Calculated properties

HSE06 with independent particles gives WMo$_2$O$_6$ in P4$_2$/mnm (wavelength: 589) a HSE06 high-frequency dielectric constant in the independent-particle approximation of 7.17.